| formula | symmetry | case | functional | result |
|---|---|---|---|---|
| A-type La2O3 | - | uniaxial strain ∥ [11-20]: +1.5% | r2SCAN | energy relative to the unstrained cell 1.001 meV/atom; uniaxial stress, positive in tension 1.299 GPa |
| Ti6PdPt | #200 | - | EAM (force field) | bulk modulus 128 GPa |
| RbKPtC2 | #156 | - | r2SCAN | lattice constant a 5.276 Å; lattice constant c 5.205 Å; density 4.549 g/cm³; mean distance to the nearest neighbour 2.136 Å; mean distance from K to its 12 nearest neighbours 3.459 Å |
| Ti6AgAu | #200 | - | PET-MAD-S 1.6 (machine-learned potential) | transverse speed of sound in a polycrystal 2.979 km/s; elastic Debye temperature 386.8 K |